| Compound | System | Functional | Remark | Electronic energy of the entrance-channel complex relative to the separated-reactant asymptote [kJ/mol] | Electronic energy of TS1 (Si–O bond formation and 3 H transfers) relative to the separated reactants [kJ/mol] | Electronic energy of adduct IM1 with respect to the separated reactants [kJ/mol] | Electronic energy ΔE of the second TS (transfer of 2 H) measured from the separated reactants [kJ/mol] | Relative electronic energy of the second intermediate (adduct, separated reactants set to zero) [kJ/mol] | Electronic energy of the third transition state relative to the separated reactants (Si-O breaks and 2 H transfers) [kJ/mol] |
|---|---|---|---|---|---|---|---|---|---|
| hydrolytic cleavage of the Si–O bond in aqueous Si(OCH₂CH₃)₃-OCH₂CH₃ | associative reaction in pure water with 3 more waters included explicitly | ωB97M-V/SMD//B3LYP-D4 | this method missed its lab check | -42.3 | 42.7 | -7.7 | 38.1 | 32.3 | 39.0 |